- monoclinic AgAl2S3Br (Cm): DFT-PBEsol formation energy -0.9 eV per atom
- trigonal Hf4Os2Al3In3 (P-3m1), (2+2) SL: PET-OMAD-S (machine-learned potential) volume 18 Å³ per atom
- tetragonal Ba2Sr2SbBiO (I4mm), (1+1) SL: vdW-DF-cx hole mass (harmonic mean over directions) 0.240 m_e
- tetragonal BaSrSn2N4 (I-4), (1+1) SL: DFT-r2SCAN volume 18 Å³ per atom